Calculated properties

1. Sm-doped polar orthorhombic HfO2 (Pca2₁) with Sm on 12.5% of cation sites and charge-compensating vacancies on 3.12% of O sites, fully relaxed, single Hf28Sm4O62 SQS: PBEsol (remark: not checked against measurements) lattice constant a 5.258 Å, lattice constant b 5.069 Å, lattice constant c 5.123 Å